Task: estimate the r2SCAN result for rhombohedral Hf2Fe9Ge4Si2 (space group R-3m).
Answer: E_f -0.28 eV atom⁻¹

Task: estimate the r2SCAN+U result for orthorhombic CuTi2MoO6 (space group Pmma) (remark: the magnetic order is undecided).
Answer: magnetization M 0.00 Bohr magnetons per atom